First-principles data

compound & symmetry & functional & remark & excess enthalpy over a mechanical mixture of Immm BaMg2S3 and Immm BaMg2Te3 [meV/atom] \\
\hline
BaMg2Te2S & No. 44 & mBEEF & doubtful: it includes the strain energy of another functional's geometry & 44.34 \\